First-principles data

KAlH<sub>2</sub> [Cmcm] was studied in r2SCAN, where its formation energy per atom equals -0.25 eV per atom.
Ca<sub>3</sub>Fe<sub>2</sub>Re<sub>2</sub>O<sub>12</sub> [P1] was studied in r2SCAN+U, where its formation energy per atom equals -2.35 eV per atom.
Sc<sub>7</sub>Ru<sub>2</sub>Te<sub>2</sub> [Imm2] was studied in PBEsol, where its formation energy per atom equals -0.69 eV per atom.
Within r2SCAN+U, beta'-Mo<sub>9</sub>O<sub>26</sub> is found to have a formation energy per atom of -1.92 eV per atom. Experimentally, Mo9O26 (phase not stated) has a formation enthalpy of -6531 kJ/mol.
Within r2SCAN, TaV2C2 [R-3m] is found to have a formation energy per atom of -0.59 eV per atom.
MgCoO<sub>2</sub> [P4/mmm] was studied in r2SCAN+U, where its formation energy per atom equals -2.15 eV per atom.
Within r2SCAN, HfNbInC [P-3m1] is found to have a formation energy per atom of -0.67 eV per atom.
Sr<sub>6</sub>HfSe<sub>8</sub> [Fm-3m] was studied in r2SCAN, where its formation energy per atom equals -2.20 eV per atom.
Within r2SCAN, oP10-iron tetraboride is found to have a formation energy per atom of -0.09 eV per atom.
Bi3VO7 [P-1] was studied in r2SCAN+rVV10, where its formation energy per atom equals -1.82 eV per atom.
Within r2SCAN+rVV10, MgHgSn<sub>2</sub>P<sub>4</sub> [I-4] is found to have a formation energy per atom of -0.20 eV per atom.
Zr<sub>3</sub>ZnO [Cmcm] was studied in r2SCAN, where its formation energy per atom equals -1.34 eV per atom.